Simulation summary

LuGe2NbO8 (I-4) by DFT (r2SCAN) => cell volume per atom 10.4 Å3/atom
Ra2AuInO4 (P4/mmm) by PBEsol+SOC => cell volume per atom 18.7 Å3/atom